Computed values

formula & symmetry & system & experiment & functional & computed lowest direct band-gap energy E$_{dir}$ [eV] \\
\hline
InGa$_{2}$PAs$_{2}$ & P3m1 & (11$\bar{2}$0) surface, 10.3 Å thin film & - & DFT (r2SCAN) & 1.412 \\
4H-SiC & P63mc & (10-10) surface, 5.3 Å film, hydrogen-capped & bulk SiC (cubic, F-43m): smallest direct gap = 6.0 eV (300 K) & DFT-PBEsol & 3.034 \\